Simulation summary

Q: What does HSE06 give for ordered HgS0.25Te0.75 [C2/m, monoclinic]?
A: The DOS near EF (about ±0.2 eV) is 0.396 states/eV per atom.

Task: estimate the r²SCAN+D3(BJ)-ATM+SOC result for zircon LuO4V (+2.4% uniaxial strain parallel to [001]).
Answer: energy relative to the unstrained structure 5.793 meV atom⁻¹ and σ (uniaxial, tension positive) 5.946 GPa

Task: estimate the WC result for CdPSeTl [R3m, rhombohedral] (remark: doubtful: it includes the strain energy of another functional's geometry).
Answer: ΔEf -0.17 eV/atom

Task: estimate the PBEsol result for CuRhScZr [F-43m, cubic].
Answer: ΔEf -0.53 eV/atom

Q: What does PBEsol give for LaO2TeY [I4mm, tetragonal]?
A: The ΔEf is -3.02 eV/atom.

Q: What does r²SCAN+SOC give for C2SiTa3 [P63/mmc, hexagonal]?
A: The DOS near EF (about ±0.4 eV) is 0.432 states/eV per atom.

Task: estimate the MACE-MPA-0 (machine-learned potential) result for FeLiO6Pb2 [R3, rhombohedral].
Answer: elastic stiffness c44 41.97 GPa, Hill-averaged Poisson ratio 0.264, longitudinal sound velocity vl (polycrystalline) 4.430 km/s, aggregate shear-wave velocity VS 2.507 km/s and Debye temperature ΘD from the average sound velocity 355.8 K

Task: estimate the LDA result for H2ILa [P-3m1, trigonal] (+1.8% shear deformation between [11-20] and [0001]).
Answer: energy relative to the unstrained structure 0.167 meV atom⁻¹ and shear stress component 0.152 GPa

Task: estimate the MACE-MPA-0 (machine-learned potential) result for CaCoFeP2 [I-4m2, tetragonal].
Answer: ΔEf -0.86 eV/atom

Task: estimate the r2SCAN result for Ag2MgSe4Sn [P-42m, tetragonal] (+3% uniaxial strain parallel to [001]).
Answer: frequency of the lowest Γ-point optical mode (negative values denote imaginary frequencies) 17.93 cm⁻¹

Q: What does PBEsol give for Li2TaNbO6 [P1]?
A: The bulk modulus is 75 GPa.

Task: estimate the PBEsol result for Mg2CoSn [P63/mmc] (remark: without LO-TO splitting).
Answer: highest Γ-point phonon frequency 289 cm⁻¹

Q: What does HSE06 give for AsBiGa2 [I-42d, tetragonal]?
A: The elastic stiffness c44 is 44.41 GPa, the ω_max(Γ) of the simulation cell is 249.9 cm⁻¹, the Hill-averaged Poisson ratio is 0.238, the longitudinal sound velocity vl (polycrystalline) is 3.951 km/s, the aggregate shear-wave velocity VS is 2.317 km/s and the Debye temperature ΘD from the average sound velocity is 254.7 K.

Q: What does AM05 give for GaNTi2 [R-3m, rhombohedral]?
A: The volume per atom is 12.7 Å^3/atom.

Q: What does r2SCAN give for GeLiRh2 [Immm, orthorhombic]?
A: The unit cell dimension a is 4.144 Å, the lattice constant b is 4.145 Å, the c-axis length is 5.857 Å, the crystallographic density Dx is 9.420 g cm⁻³, the ⟨dNN⟩ is 2.537 Å and the mean nearest-neighbour (NN) distance of germanium for a coordination number of 8 is 2.537 Å.

Q: What does PBEsol+DMFT give for GaNi2Y2 [Immm, orthorhombic] (-1.5% (001) biaxial strain)?
A: The largest screened d-shell local moment in the paramagnetic phase is 0.038 μB, the maximum equal-time d-shell moment is 1.012 μB and the mass enhancement m*/m is 1.139.